trigonal HfZrN (hafnium zirconium nitride) [P3m1], C dopant on a N site (CN), substituted fraction x = 1/9 / DFT (r2SCAN) / length of lattice vector a: 3.261 Å / c-axis length: 5.232 Å / ⟨d⟩ from the doped site to its 6 NNs: 2.289 Å / ΔV$_{atom}$/V$_{atom}$: 0.602 %
tetragonal Ti-Au-In compound TiAuIn$_2$ [P4/mmm], Al dopant on an In site (AlIn), substituted fraction x = 1/16 / DFT (PBEsol) / substitutional energy: -0.35 eV
MgCd3SeTe3 [Amm2], S substituting for Se, 1 in 4 / r²SCAN+D3(BJ) / substitutional energy: -0.09 eV
orthorhombic WMo$_3$S$_4$Te$_4$ [Pmm2], neutral S vacancy (VS) (next to 3 Mo), 24 atoms per supercell / hybrid DFT (HSE06) / calculated largest eigenvalue gap in the neighborhood of the Fermi level: 0.409 eV / calculated highest occupied to lowest unoccupied eigenvalue gap: 0.409 eV
triclinic Ta$_2$TiPt$_2$Se$_{10}$ (tantalum titanium platinum selenide) [P1], neutral Se interstitial ($\mathrm{Se_{i}}$), 30 atoms per supercell / r²SCAN+rVV10 / electronic density of states near the Fermi level (within about 0.4 eV): 0.304 states/eV per atom
trigonal TiPtTe$_4$ (titanium platinum telluride) [P$\bar{3}$m1], Bi dopant on a Te site (BiTe) (next to 3 Ti), substituted fraction x = 1/16 / rVV10 / substitutional energy: 1.02 eV
rhombohedral Ti-Mo compound Ti$_4$Mo$_3$(0001) surface [R$\bar{3}$m], 12.8 Å thick layer / DFT (r2SCAN) / E$_{vac}$ − E$_F$: 3.95 eV
Sr2CuOsO6 [I4/m], (100) surface, 8.0 Å film / DFT (r2SCAN) / specific surface energy: 0.95 J/m2
tetragonal W-Rh compound WRh$_3$(100) surface [I4/mmm], 3.8 Å thick layer / DFT (r2SCAN) / electronic density of states near the Fermi level (within about 0.2 eV): 1.236 states/eV per atom
monoclinic Pd-Zn-In compound Pd$_6$ZnIn$_5$(010) surface [C2/m], 13.7 Å thick layer / hybrid DFT (HSE06) (remark: doubtful: the k-mesh, or the interpolation on it, may be too coarse) / electronic density of states near the Fermi level (within about 0.2 eV): 0.332 states/eV per atom
rhombohedral Ta-Mo compound Ta$_3$Mo$_2$ [R$\bar{3}$m], vanadium dopant on a Ta site (next to 7 Mo and 7 Ta), substituted fraction x = 1/21 / DFT (PBEsol) / substitutional energy: 0.24 eV
tetragonal Sc-Hf-Zr-Zn compound ScHfZrZn$_3$ [I4/mmm] / DFT (PBEsol) / volume: 17.7 Å3/atom
cubic Y-Pb compound YPb$_3$ [Pm$\bar{3}$m] / DFT-LDA (remark: doubtful) / electronic density of states near the Fermi level (within about 0.4 eV): 0.469 states/eV per atom
rutile VO2 [P42/mnm] / MS1 / electronic density of states near the Fermi level (within about 0.4 eV): 0.373 states/eV per atom / spin polarisation of the electronic states near the Fermi level: 99.80 % / largest single-site spin moment (m$_{max}$): 1.118 μB
ScHf4Zn5 [P4/mmm], W substituting for Sc, 1 in 4 / DFT (PBEsol) / substitutional energy: 1.96 eV
monoclinic Sc-Pd-Zn compound Sc$_3$Pd$_2$Zn$_7$ [C2/m], Cd dopant on a Pd site (CdPd), substituted fraction x = 1/6 / DFT (PBEsol) / electronic density of states near the Fermi level (within about 0.4 eV): 0.731 states/eV per atom